Task: estimate the transition-state theory on rev-vdW-DF2//r2SCAN+rVV10 result for the reaction Ru(tmm)(CO)3 → Ru(tmm)(CO)2* + CO* (Ru(tmm)(CO)3 = tricarbonyl(trimethylenemethane)ruthenium) at a full inhibitor layer of trichloro(propyl)silane (bound by Si(nPr)Cl3 → SiC3H7Cl2* + Cl*; 2.0 per nm²), less one molecule per cell, on Cu(111) (clean surface) (1.48 nm² cell, gas at 10 Pa) (remark: not checked against measurements; a higher saddle may lie on the way; the inhibitors move aside, over an unknown barrier; with estimated vibrations).
Answer: log10 of the reverse rate constant in s⁻¹ (250 °C) 4.8 and log10 of the forward rate per site in s⁻¹, ignoring the reverse reaction (250 °C) 0.2